According to r2SCAN, rhombohedral La<sub>3</sub>Rh<sub>7</sub>Cu<sub>2</sub> (space group R-3m) has a mean Bader basin volume (La) of 19.7 Å³, a mean Bader basin volume (Rh) of 18.1 Å³ and a mean Bader basin volume (Cu) of 12.9 Å³.
At the r2SCAN level, tetragonal MgZrAg<sub>2</sub> (space group P4/mmm) shows a wavelength (dip in reflectance) of 530 nm and a reflectance (dip in reflectance) of 40 %.